ordered Hf$_{0.5}$Zr$_{0.5}$O$_{2}$ [Cmmm], substitutional Mn impurity at the Zr site (Mn$_{\mathrm{Zr}}$) by DFT (r2SCAN) => Bader charge on Mn for defect charge state q = +2 2.09 e, Bader charge on Mn for defect charge state q = 0 2.04 e, Bader charge on Mn for defect charge state q = -1 1.87 e, Bader charge on Mn for defect charge state q = -2 1.57 e
SiH2Cl adsorbed on Si-terminated NbSi2(10-12) precovered with 13.7 Si per nm², 1.53 nm² cell by rev-vdW-DF2 (remark: this method missed its lab check on clean surfaces; the surface itself rearranges; the layer has a lower arrangement that the search missed) => ΔE$_{form}$ with SiH$_{4}$, HCl and H$_{2}$ gases as the energy reference -1.56 eV, coverage-induced change in adsorption energy from the clean surface (positive if weaker) 0.23 eV
thermal ALD of Mo on Mo(110) from MoCp2Cl2, then AlH3(N(CH3)3), doses: 10 Pa for 2 s then 100 Pa for 10 s, with 5 s purges by a mean-field microkinetic model on rev-vdW-DF2 (worse than guessing on published processes) (remark: this model missed its lab check; the precursor already loosens a ligand as it lands; the model has no sink for the precursor's carbon, so any that stays limits growth; the cycles deposit an excess of the co-reactant's metal, with solid C favoured; the co-reactant alone keeps depositing its own metal) => net areal density of Mo atoms added per cycle at 100 °C 0.00 atoms/nm²
Zn substituting for Hf near the a-HfO$_{2}$/a-In$_{3}$GaZn$_{2}$O$_{8}$ interface, at a depth of 0.1 Å in amorphous In$_{3}$GaZn$_{2}$O$_{8}$ from interface 1, 6-fold coordinated by O by DFT (r2SCAN) (remark: one site in one model; shallow levels aren't counted) => most stable defect charge state with the Fermi energy at the amorphous In$_{3}$GaZn$_{2}$O$_{8}$ valence-band edge 0.00 e, stable defect charge for the Fermi level at the bottom of the conduction band of amorphous In$_{3}$GaZn$_{2}$O$_{8}$ -2 e